Formula	Case	Theory	Remark	Result
baddeleyite-type HfO₂	Se-on-O substitution, at the O site with 4 Hf neighbors (average distance 2.20 Å), spin moment 1 μB in the +5 charge state and 0 μB in the +4 charge state	HISS	it has rearranged away from the named sites; one charge is never the lowest (negative U); an unsure charge correction; such values missed their lab check	vertical luminescence energy for conduction-band electron capture, initial defect charge +5 5.12 eV
gaseous propene	C atom (bonded to H and 2 C), isolated molecular species	HSE06 ΔSCF on r²SCAN+rVV10 geometries	-	vacuum-referenced C 1s core-level binding energy calibrated against one experimental peak 290.79 eV; C 1s binding energy shift relative to C bonded to 4 H in gas-phase CH₄ -0.05 eV